Calculated properties

| crystal | case | method | remark | ETS relative to neutral site + HF(g) [eV] |
|---|---|---|---|---|
| regular Si-N bond in the near-interface region between nitrided SiO2 and the polar faces of 4H-SiC | 0.3 Å into the amorphous SiO2 from interface 1, the Si face, (0001), of 4H-SiC against nitrided SiO2, total charge 0, reaction: Si-N + HF → Si-F + H-N | HISS | one path at one site in one model; an end point may not be fully relaxed; more than one step, with one saddle converged; not checked against measurements | 1.93 |